{"compound": "α-cristobalite SiO2(101) with 4.9 single silanols per nm²", "system": "band of the symmetric N-C stretch of CH3 bonded to N (mixed with the torsion of OH bonded to Si; Si-O stretch of OH bonded to Si; the lower in wavenumber of 2 such; one mode per cell) at the reacting site after the step O-H* + SiMe2(NMe2)2 → O-SiMe(NMe2)2* + CH4, 1.6 nm² cell", "method": "PBEsol", "remark": "not checked against measurements; the product may have lower forms", "I_IR per cell (E ⊥ surface) [km/mol]": 41}